{"compound": "Cd4HgS4Te", "space_group": "Imm2", "system": "-2% biaxial strain in the (001) plane", "method": "r²SCAN", "lowest zone-center optical phonon frequency (negative if imaginary) [1/cm]": 25.44}
{"compound": "ordered In0.6Ga0.4P0.8Sb0.2", "space_group": "#8", "method": "r²SCAN", "lowest zone-center optical phonon frequency (negative if imaginary) [1/cm]": 58.98}
{"compound": "BiSbSTeSe", "space_group": "Cm", "method": "r²SCAN+D3(BJ)", "lowest zone-center optical phonon frequency (negative if imaginary) [1/cm]": 11.45}
{"compound": "HfSeTe", "space_group": "#164", "method": "rVV10", "lowest zone-center optical phonon frequency (negative if imaginary) [1/cm]": 20.72}
{"compound": "VW2 intermetallic", "space_group": "#139", "method": "HSE", "lowest zone-center optical phonon frequency (negative if imaginary) [1/cm]": 162.4}
{"compound": "kotulskite (PdTe)", "space_group": "P63/mmc", "system": "-0.75% uniaxial strain along [0001]", "method": "PET-OMat-S (machine-learned potential)", "lowest zone-center optical phonon frequency (negative if imaginary) [1/cm]": 66.98}
{"compound": "ZrAgAl", "space_group": "P-6m2", "system": "+0.75% uniaxial strain along [0001]", "method": "MACE-MPA-0 (machine-learned potential)", "lowest zone-center optical phonon frequency (negative if imaginary) [1/cm]": 92.68}
{"compound": "Sn6SiO8", "space_group": "#216", "system": "under 7.5 GPa pressure", "method": "r²SCAN", "lowest zone-center optical phonon frequency (negative if imaginary) [1/cm]": -90.89}
{"compound": "BaCuAs2", "space_group": "Cmcm", "system": "-0.5% biaxial strain in the (001) plane", "method": "GGA-PBEsol", "lowest zone-center optical phonon frequency (negative if imaginary) [1/cm]": 76.37}
{"compound": "TaCo2Al", "space_group": "Fm-3m", "method": "GGA-PBEsol", "lowest zone-center optical phonon frequency (negative if imaginary) [1/cm]": 197.5}
{"compound": "VW intermetallic", "space_group": "#227", "system": "(111) plane strained biaxially by +0.75%", "method": "GGA-PBEsol", "lowest zone-center optical phonon frequency (negative if imaginary) [1/cm]": 190.3}
{"compound": "WMoIrNi", "space_group": "Pmmm", "method": "r²SCAN", "lowest zone-center optical phonon frequency (negative if imaginary) [1/cm]": 129.3}
{"compound": "ScPtPdIn", "space_group": "F-43m", "system": "-1.2% biaxial strain in the (111) plane", "method": "GGA-PBEsol", "lowest zone-center optical phonon frequency (negative if imaginary) [1/cm]": 81.61}
{"compound": "ordered Cd0.2Zn0.8Se0.2Te0.8", "space_group": "#160", "system": "+2.4% biaxial (10-10) strain at constant perpendicular cell length", "method": "Stillinger-Weber (force field)", "lowest zone-center optical phonon frequency (negative if imaginary) [1/cm]": 35.69}
{"compound": "ordered Ba0.25Sr0.75O", "space_group": "#65", "method": "GGA-PBEsol", "lowest zone-center optical phonon frequency (negative if imaginary) [1/cm]": 83.78, "isotropic average of the lattice thermal conductivity tensor at room temperature [W/mK]": 3.687, "orientation-averaged phonon thermal conductivity at room temperature for isotopically pure material [W/mK]": 3.691}
{"compound": "SbNO", "space_group": "#9", "system": "+1% biaxial (001) strain at constant perpendicular cell length", "method": "r²SCAN", "lowest zone-center optical phonon frequency (negative if imaginary) [1/cm]": 130.4, "orientationally averaged electronic relative permittivity ε_r,∞": 3.877, "orientationally averaged refractive index in the long-wavelength limit": 1.969}
{"compound": "zinc-blende mercury selenide", "space_group": "#216", "system": "(110) plane strained biaxially by -2%", "method": "GGA-PBEsol", "lowest zone-center optical phonon frequency (negative if imaginary) [1/cm]": 127.6}
{"compound": "In3NPAs", "space_group": "#156", "method": "GGA-PBEsol", "lowest zone-center optical phonon frequency (negative if imaginary) [1/cm]": 39.29}
{"compound": "SrPt2ZnIn intermetallic", "space_group": "#119", "method": "PET-OMAD-S (machine-learned potential)", "lowest zone-center optical phonon frequency (negative if imaginary) [1/cm]": 73.03}
{"compound": "calcite-type gallium borate", "method": "GGA-PBEsol", "lowest zone-center optical phonon frequency (negative if imaginary) [1/cm]": 214.9, "isotropic average of the lattice thermal conductivity tensor at room temperature [W/mK]": 16.82, "κ_lat ⊥ c at room temperature [W/mK]": 16.52, "lattice thermal conductivity parallel to c (300 K) [W/mK]": 17.42, "orientation-averaged phonon thermal conductivity at room temperature for isotopically pure material [W/mK]": 17.10}
{"compound": "CaCu2SiTe4", "space_group": "#121", "method": "HSE", "lowest zone-center optical phonon frequency (negative if imaginary) [1/cm]": 29.81}
{"compound": "ordered Mg0.5Cd0.25Zn0.25O", "space_group": "#166", "method": "GGA-PBEsol", "lowest zone-center optical phonon frequency (negative if imaginary) [1/cm]": 87.88, "orientationally averaged electronic relative permittivity ε_r,∞": 4.412, "isotropic average of the lattice thermal conductivity tensor at room temperature [W/mK]": 6.972, "κ_lat ⊥ c at room temperature [W/mK]": 8.082, "lattice thermal conductivity parallel to c (300 K) [W/mK]": 4.753, "orientation-averaged phonon thermal conductivity at room temperature for isotopically pure material [W/mK]": 7.133}
{"compound": "ordered Mg0.5Zn0.5S0.25Te0.75", "space_group": "#25", "method": "r²SCAN", "lowest zone-center optical phonon frequency (negative if imaginary) [1/cm]": 49.08, "orientationally averaged electronic relative permittivity ε_r,∞": 5.971, "orientationally averaged refractive index in the long-wavelength limit": 2.444}
{"compound": "BaSrPt intermetallic", "space_group": "#107", "method": "GGA-PBEsol", "lowest zone-center optical phonon frequency (negative if imaginary) [1/cm]": 47.25, "phonon-limited in-plane resistivity ρ_ab at room temperature [micro-ohm cm]": 59.85, "c-axis electron-phonon resistivity at room temperature [micro-ohm cm]": 50.78, "λ_ep": 0.378, "mean free path of electrons at room temperature [nm]": 7.142}
{"compound": "AlBP2", "space_group": "#160", "method": "PET-OMat-S+D3(BJ) (machine-learned potential)", "lowest zone-center optical phonon frequency (negative if imaginary) [1/cm]": 139.9, "isotropic average of the lattice thermal conductivity tensor at room temperature [W/mK]": 68.24, "κ_lat ⊥ c at room temperature [W/mK]": 66.05, "lattice thermal conductivity parallel to c (300 K) [W/mK]": 72.64, "orientation-averaged phonon thermal conductivity at room temperature for isotopically pure material [W/mK]": 69.05}
{"compound": "ordered Cu2HgSi0.5Ge0.5S4", "space_group": "#6", "method": "GGA-PBEsol", "lowest zone-center optical phonon frequency (negative if imaginary) [1/cm]": 32.94}
{"compound": "PtTe5 (platinum telluride)", "space_group": "#65", "system": "under 3 GPa pressure", "method": "optB88-vdW", "lowest zone-center optical phonon frequency (negative if imaginary) [1/cm]": 19.06}
{"compound": "CsK2PO4", "space_group": "#121", "system": "under 5 GPa pressure", "method": "GGA-PBEsol", "lowest zone-center optical phonon frequency (negative if imaginary) [1/cm]": 43.19, "orientationally averaged electronic relative permittivity ε_r,∞": 2.745, "orientationally averaged refractive index in the long-wavelength limit": 1.657, "linear birefringence (e-ray index minus o-ray index)": 0.008}
{"compound": "Au3In intermetallic", "space_group": "#139", "method": "r²SCAN", "lowest zone-center optical phonon frequency (negative if imaginary) [1/cm]": 39.27}
{"compound": "tricopper silicide (Cu3Si)", "space_group": "#221", "method": "optB88-vdW", "lowest zone-center optical phonon frequency (negative if imaginary) [1/cm]": 123.8}
{"compound": "MgCdZnS3", "space_group": "P1", "method": "MACE-MPA-0+D3(BJ) (machine-learned potential)", "lowest zone-center optical phonon frequency (negative if imaginary) [1/cm]": 51.13}
{"compound": "rhombohedral cuprous ferrite", "method": "HSE", "lowest zone-center optical phonon frequency (negative if imaginary) [1/cm]": 127.6}